Ti3Cu [Pm-3n], on the lattice of Ti3Au by MACE-MPA-0 (machine-learned potential) (remark: without LO-TO splitting) → highest zone-center phonon 255 cm⁻¹